{"formula": "rhombohedral Hg₂SeTe", "sg": "R3m", "xc": "PBEsol", "remark": "without LO-TO splitting", "highest zone-center phonon [cm-1]": 160}
{"formula": "monoclinic SnGe₁₀Si", "sg": "Pm", "xc": "PET-OMAD-S (machine-learned potential)", "elastic Debye temperature [K]": 303.4}
{"formula": "tetragonal copper calcium tin selenide (Cu₂CaSnSe₄)", "sg": "I-42m", "xc": "PET-OMAD-S+D3(BJ) (machine-learned potential)", "remark": "doubtful: it relaxed to a cell whose proportions differ from the given one's by over 8%", "formation energy [eV/atom]": -0.55}
{"formula": "rhombohedral strontium nitride chloride", "sg": "R-3m", "case": "-2% isotropic strain within the (0001) plane", "xc": "PBEsol", "lowest optical phonon at the zone centre (negative if imaginary) [cm⁻¹]": 112.2, "mean electronic relative permittivity": 4.866, "long-wavelength refractive index (mean over directions)": 2.206}
{"formula": "rhombohedral LaRbAsCl", "sg": "R3m", "xc": "PET-OMAD-S (machine-learned potential)", "bulk modulus [GPa]": 29}
{"formula": "tantalum diselenide", "case": "2D sheet, fixed VSe₂ cell", "xc": "LDA", "density of states within about 0.2 eV of the Fermi level [states/eV per atom]": 0.564}
{"formula": "tetragonal aluminum arsenate", "sg": "I-4", "case": "uniaxial [001] strain of -1%", "xc": "PBEsol", "mean transverse strain [%]": 0.392}
{"formula": "monoclinic Al₂In₄N₄AsP", "sg": "Cm", "xc": "PET-MAD-S 1.6+D3(BJ) (machine-learned potential)", "formation energy [eV/atom]": -0.38}